With DFT (r2SCAN), we obtain for ScInMoO6 [Pnc2] an atomic volume of 11.8 Å³/atom.

With DFT (r2SCAN), we obtain for a Th5SnO12(120) slab [Pca2_1] an E_surf of 1.63 J/m^2.

With DFT (r2SCAN), we obtain for Zn2AlTaN4 [Pc] a phononic thermal conductivity κph parallel to the crystallographic a axis at room temperature from the BTE at the r2SCAN level of 39.24 W/(m K), a r2SCAN lattice thermal conductivity κL in the b direction at room temperature from the phonon Boltzmann equation of 40.13 W/(m K), a lattice thermal conductivity along [001] at room temperature obtained by solving the BTE with r2SCAN force constants of 40.01 W/(m K), a r2SCAN BTE mean free path Λ50 at 50% thermal conductivity accumulation at room temperature of 317.4 nm, an average lattice thermal conductivity κL at room temperature without isotope scattering (Boltzmann transport equation, r2SCAN) of 40.92 W/(m K) and a fractional four-phonon contribution to the inverse lifetime of heat-carrying phonons at room temperature from Boltzmann transport theory at the r2SCAN level of 5.3 %.

With DFT (r2SCAN), we obtain for NaMgBr2Cl [Pnma] a net spin moment of 0.00 μB per atom.

With DFT (r2SCAN), we obtain for HfTiSnO6 [Pna2_1] a high-frequency dielectric constant of 4.94, a lowest Γ-point optical vibrational wavenumber of 71 cm^-1 and an ω_max(Γ) with LO–TO splitting of 803 cm^-1.

With DFT (r2SCAN), we obtain for the (111) surface of LaSnBi [Cmcm] a vacuum work function of 3.73 eV.

With DFT (r2SCAN), we obtain for TaVC2 [R-3m] a calculated bandgap energy of 0.00 eV.

With hybrid DFT (HSE06), we obtain for BiPtSbO6 [P312] a calculated bandgap energy of 2.51 eV.

With DFT (r2SCAN), we obtain for a Fe2CoNi(331) slab [Fm-3m] a vacuum work function of 4.38 eV.

Calculations on Nb2MoSe [P4mm] with isotropic Eliashberg theory in r2SCAN yield an isotropic Eliashberg Tc of 9.3 K.

With r2SCAN+U, we obtain for RbTlCr2V6O16 [P1] a compression modulus of 148 GPa.

With r2SCANh, we obtain for Cu3V4WO16 [P-1] a calculated bandgap energy of 1.97 eV.

Calculations on TlGaO2 [Ima2] with r2SCAN+rVV10 yield a density of 8.25 g/cm3, a ΔE vs. competing phases of -11 meV/atom and a cohesive energy of the solid of 4.38 eV per atom.

With r2SCAN+rVV10, we obtain for Cd4SeS3 [I-42m] a net spin moment of 0.00 μB per atom.

Calculations on MgFe3Al2Si2N8 [P-4] with DFT (r2SCAN) yield a calculated bandgap energy of 0.00 eV.

Calculations on LiAlGe5 [C2] with r2SCAN+rVV10 yield a compression modulus of 62 GPa.